* low quartz (silicon(IV) oxide), C–Na complex (C_Si–Naᵢ), charge 0, spin 1/2, about C1 symmetry, nucleus: Na with 6 O at 2.10 to 2.77 Å, part of the defect, 2.91 Å from the atom with the most spin: PBEsol on HSE06 geometries e²qQ/h for ²³Na -6.20 MHz, spin-up minus spin-down electron count in the atom's Voronoi cell 0.007 electrons
* RuTi intermetallic (Pm3̄m), migration of the N interstitial, exposed to N₂ at 1 bar, extrapolated from infinite dilution, ignoring compound formation: r2SCAN + harmonic transition-state theory (remark: not checked against measurements; beyond the dilute limit, so only a formal value) log₁₀ of the permeability Φ (atoms m⁻¹ s⁻¹) at 100 °C -6.4
* a-SiO₂ (low density) containing one interstitial Ni atom, total cell charge -1, mean over cells of the lowest-energy site: r²SCAN (remark: the glass is a bond-switching model) Bader charge of Ni 0.18 e, total magnetic moment 1 Bohr magnetons
* one additional S atom incorporated in an amorphous Ti₃₅Si₂₂N₄₃ matrix, average over simulation cells, without tunneling correction: PBEsol + harmonic transition-state theory on rescaled r2SCAN geometries and vibrations (remark: not checked against measurements; a site's energy may be too low, if the glass itself settled; a most stable site has a host atom moved to another place, and a lower one may have been missed; mostly host atoms move at a saddle, so the prefactor is poor; the glass itself settled at a site, which makes this unsure; the glass itself settled at a saddle, which makes this unsure; for H in metallic glasses such barriers are mostly above the measured ones; a learned potential made the glass; may be off by several orders of magnitude) common logarithm of the diffusion coefficient D (m² s⁻¹) at 25 °C -63.0, common logarithm of the diffusion coefficient D (m² s⁻¹) at 100 °C -51.8, common logarithm of the diffusion coefficient D (m² s⁻¹) at 400 °C -31.8
* the aqueous cleavage of the Si-Ge bond of SiH2(OH)-GeH3 (a cluster model of SiGe) by acid hydrolysis with H3O⁺, 3 further explicit waters, etchant at 1 mol/L, direct path with no adduct: ωB97M-V/SMD//B3LYP-D4 (remark: this method missed its lab check; probably too high, as the hydronium must stay beside the bond; ωB97M-V's barriers for Ge and SiGe are far above those from measured etch rates) gas-phase electronic energy component of the Gibbs free energy of activation at 25 °C 282.1 kJ mol⁻¹, solvation contribution to the Gibbs free energy of activation (implicit solvent, 25 °C) -214.6 kJ mol⁻¹, zero-point energy contribution to the Gibbs free energy of activation at 25 °C 8.3 kJ mol⁻¹, thermal enthalpy contribution to the Gibbs free energy of activation at 25 °C -5.4 kJ mol⁻¹, entropy correction (-TΔS) to the Gibbs activation energy at 25 °C 59.3 kJ mol⁻¹
* 2H-WS₂ (P63/mmc) substitutionally doped with titanium to 7.7×10²⁰ cm⁻³ (4.17% of the tungsten sites), bulk layered host at its undoped r2SCAN+rVV10 lattice constants, regularly spaced neutral dopants, without spin-orbit effects: r2SCAN on r2SCAN+rVV10 geometries (remark: not checked against measurements; its carriers just fill a band of the ordered array, and might be free in a random alloy) VBM shift upon doping, with host-core alignment 0.158 eV, remaining spectral weight at the top of the valence band 89 %, proportion of the VBM wavefunction residing on Ti 5.6 %, doping-induced conduction band edge shift (aligned at the host cores) 0.059 eV, spectral weight PKm(k) of the conduction band edge state 96 %, Ti-projected weight of the conduction-band edge 0.9 %
* one Ar atom on free-standing graphene with a four-atom hole (one C and its three neighbours), at the physisorption minimum: rev-vdW-DF2 on r2SCAN+rVV10 geometries total spin magnetic moment 0.00 Bohr magnetons
* single V adatom on the Cu(110) surface: transition-state theory on r2SCAN+rVV10 (remark: this method missed its lab check on barriers; the adatom is metastable, as it's lower once it enters or rearranges the surface; only a scale, as the barrier is under 3 kT) k_hop per path along the easiest direction (T = 400 °C) 1.5e+11 s⁻¹
* α-gallium mononitride, As–Li complex (As_N–Li_Ga), charge -1, spin 1/2, about C3v symmetry, nucleus: Li with 3 N at 1.96 Å, 1 As at 2.39 Å and 3 Ga at 2.64 Å, part of the defect, 2.39 Å from the atom with the most spin: HSE06 atomic p spin population ρp (PAW sphere) 0.002 electrons
* Re(0001) with 1.0 O per nm² on its terrace, etch step *Re + *O → ReO(g) (the Re is an adatom, and takes O from the terrace), 1.05 nm² cell: rev-vdW-DF2//r2SCAN+rVV10 (remark: not checked against measurements; the open-shell product is less sure) largest cumulative energy rise from any state to a later one on the reaction and desorption pathway 7.23 eV
* In-Zn-O in the amorphous phase (In:Zn at. ratio 1:3), Zn atom (bonded to 4 O; 3.27 Å from the defect) at interstitial H (charge +1; as a hydroxyl; nearest metals Zn at 2.3 Å, Zn at 2.4 Å, In at 2.6 Å, In at 2.8 Å and In at 2.9 Å): r²SCAN (remark: such values missed their lab check; a learned potential made the glass) QCC C_Q for Zn-67 13.1 MHz, electric field gradient asymmetry parameter 0.73
* substitutional germanium on an tungsten site in a-W₂N, site-averaged: r²SCAN (remark: not checked against measurements; a learned potential made the glass; sites were chosen for an easy hop of the host's atom) binding energy of the solute–V_W pair at neighbouring sites (positive = bound) 0.05 eV
* bilayer of PtSSe (Se-Pt-S from the bottom) on H-MoTe2 in AbA AbC stacking, stacking listed bottom to top, anions in uppercase, layers strained to a common in-plane lattice constant: rev-vdW-DF2 (remark: not checked against measurements; sensitive to the choice of valence shells) E − E(AbA BcA) 93.36 meV per unit cell, vdW gap d_vdW (atomic plane to atomic plane) 3.963 Å
* vanadium(III) nitride (P6̄m2), migration of the Rh interstitial: RPBE on r2SCAN geometries (remark: not checked against measurements) activation energy for migration in three dimensions 0.87 eV, transition-state solution energy of Rh, highest saddle, vs. elemental bulk Rh 12.50 eV
* baddeleyite (zirconium oxide), Ge–O complex (Ge_Zr–Oᵢ), charge +1, spin 1/2, about C1 symmetry, nucleus: Zr with 8 O at 2.05 to 2.84 Å, 2.84 Å from the atom with the most spin: DD-PBE0 on HSE06 geometries ⁹¹Zr quadrupole coupling constant CQ -61.2 MHz, spin-up minus spin-down electron count in the atom's Voronoi cell -0.004 electrons
* intermediate of the gas-phase ligand exchange Ni(CH2CHCH2)Cp + SiH2I2 → NiCpI + SiH2ICH2CHCH2, singlet, containing the reactant's Ni–C bond and the product's Ni–I bond but no other reacting bond: PW6B95-D3(BJ)//ωB97X-D3(BJ) (remark: not checked against measurements) enthalpy change from the free reactants at 298 K 25.6 kJ mol⁻¹